DFT (r2SCAN) gives a-SiO2–B2O3–Al2O3 (55.1 mol% SiO2, 23.2 mol% B2O3, 21.7 mol% Al2O3) (remark: a learned potential made the glass) a total dielectric constant (electronic + ionic) of 4.947.
DFT (r2SCAN) gives amorphous Mg39Al35Si26 oxide (remark: a learned potential made the glass) a total dielectric constant (electronic + ionic) of 7.597.
DFT (r2SCAN) predicts that a-HfO2–Al2O3 (91.3 mol% HfO2, 8.7 mol% Al2O3) (remark: a learned potential made the glass) has a total dielectric constant (electronic + ionic) of 16.964.
DFT (r2SCAN) gives a-SiO2–B2O3–ZnO (76.7 mol% SiO2, 11.1 mol% B2O3, 12.2 mol% ZnO) (remark: a learned potential made the glass) a total dielectric constant (electronic + ionic) of 4.411.
DFT (r2SCAN) gives a-Al2O3-La2O3 (molar ratio 77:23) (remark: a learned potential made the glass) a total dielectric constant (electronic + ionic) of 12.860.
DFT (r2SCAN) predicts that a-Si29Te31Se40 (at.%) (remark: a learned potential made the glass) has a total dielectric constant (electronic + ionic) of 7.578.
DFT (r2SCAN) predicts that a-SiO2–Al2O3–ZrO2 (75.1 mol% SiO2, 10.5 mol% Al2O3, 14.4 mol% ZrO2) (remark: a learned potential made the glass) has a total dielectric constant (electronic + ionic) of 5.320.
DFT (r2SCAN) gives a-Ga12Ge24Te64 (at.%) (remark: a learned potential made the glass) a total dielectric constant (electronic + ionic) of 22.667.
DFT (r2SCAN) gives amorphous Ge25Sb15Te60 (remark: a learned potential made the glass) a total dielectric constant (electronic + ionic) of 34.499.
DFT (r2SCAN) gives amorphous Ta75Ti25 oxide (remark: a learned potential made the glass) a total dielectric constant (electronic + ionic) of 22.512.
DFT (r2SCAN) predicts that a-Hf0.74Zr0.18La0.08O1.04N0.61 (remark: a learned potential made the glass) has a total dielectric constant (electronic + ionic) of 23.830.
DFT (r2SCAN) predicts that a-Ta2O5–Al2O3 (70 mol% Ta2O5, 30 mol% Al2O3) (remark: a learned potential made the glass) has a total dielectric constant (electronic + ionic) of 13.227.
DFT (r2SCAN) predicts that amorphous Ti81Ta19 oxide (remark: a learned potential made the glass) has a total dielectric constant (electronic + ionic) of 30.668.
DFT (r2SCAN) gives a-ZnO–Ga2O3 (76.5 mol% ZnO, 23.5 mol% Ga2O3) (remark: a learned potential made the glass) a total dielectric constant (electronic + ionic) of 12.368.
DFT (r2SCAN) gives a-Ge48S52 (at.%) (remark: a learned potential made the glass) a total dielectric constant (electronic + ionic) of 17.595.
DFT (r2SCAN) gives amorphous Hf64Si20Zr16 oxynitride with 12% N (remark: a learned potential made the glass) a total dielectric constant (electronic + ionic) of 16.818.
DFT (r2SCAN) predicts that amorphous Hf41Al31Sr28 oxide (remark: a learned potential made the glass) has a total dielectric constant (electronic + ionic) of 13.960.
DFT (r2SCAN) gives amorphous Si69Y26Al5 oxynitride with 40% N (remark: a learned potential made the glass) a total dielectric constant (electronic + ionic) of 10.050.
DFT (r2SCAN) gives a-ZnO–In2O3–SiO2 (61.4 mol% ZnO, 20.5 mol% In2O3, 18.1 mol% SiO2) (remark: a learned potential made the glass) a total dielectric constant (electronic + ionic) of 12.150.
DFT (r2SCAN) predicts that a-Si0.8La0.2O1.36N0.36 (remark: a learned potential made the glass) has a total dielectric constant (electronic + ionic) of 8.401.
DFT (r2SCAN) predicts that a-SiO2–CaO (53 mol% SiO2, 47 mol% CaO) (remark: a learned potential made the glass) has a total dielectric constant (electronic + ionic) of 8.787.
DFT (r2SCAN) predicts that a-SiO2–Y2O3 (83.7 mol% SiO2, 16.3 mol% Y2O3) (remark: a learned potential made the glass) has a total dielectric constant (electronic + ionic) of 7.260.
DFT (r2SCAN) gives a-SiO2–B2O3–ZnO (69.5 mol% SiO2, 19.8 mol% B2O3, 10.8 mol% ZnO) (remark: a learned potential made the glass) a total dielectric constant (electronic + ionic) of 4.197.
DFT (r2SCAN) gives a-Nb2O5–TeO2 (55 mol% Nb2O5, 45 mol% TeO2) (remark: a learned potential made the glass) a total dielectric constant (electronic + ionic) of 25.681.